First-principles data

When Eu2Li2Te2HF (P-4m2) (1 + 1 superlattice) is calculated with SevenNet-0 (machine-learned potential), the shear modulus (VRH average) is 19.84 GPa, the Hill-averaged Young's modulus is 51.39 GPa, the largest normal-mode wavenumber at the simulation cell's Brillouin-zone center is 808.1 cm^-1, the Poisson's ratio (Voigt–Reuss–Hill average) is 0.295, the longitudinal acoustic velocity (polycrystalline average) is 3.428 km s⁻¹ and the v$_t$ (polycrystal) is 1.849 km s⁻¹.
We ran MACE-MPA-0 (machine-learned potential) on BaCa2Mg (P4mm) and found that its shear modulus (VRH average) is 8.98 GPa, its Hill-averaged Young's modulus is 22.86 GPa, its elastic stiffness constant C$_{11}$ is 26.29 GPa, its elastic stiffness constant C$_{12}$ is 10.08 GPa, its elastic stiffness constant C$_{13}$ is 14.80 GPa and its elastic stiffness constant C$_{33}$ is 19.05 GPa.
We ran MACE-MPA-0 (machine-learned potential) on BaLi$_2$O$_2$ (I4$_1$/amd) and found that its shear modulus (VRH average) is 26.22 GPa, its Hill-averaged Young's modulus is 68.02 GPa, its elastic stiffness constant C$_{11}$ is 89.58 GPa, its elastic stiffness constant C$_{12}$ is 17.62 GPa, its elastic stiffness constant C$_{13}$ is 46.70 GPa and its elastic stiffness constant C$_{33}$ is 125.9 GPa.
When Mg$_4$NiPdAl$_2$ (P$\bar{6}$m2) (periodic 1/1 multilayer) is calculated with MACE-MPA-0 (machine-learned potential), the shear modulus (VRH average) is 42.25 GPa, the Hill-averaged Young's modulus is 106.4 GPa, the largest normal-mode wavenumber at the simulation cell's Brillouin-zone center is 318.2 cm^-1, the Poisson's ratio (Voigt–Reuss–Hill average) is 0.259, the longitudinal acoustic velocity (polycrystalline average) is 5.886 km s⁻¹ and the v$_t$ (polycrystal) is 3.358 km s⁻¹.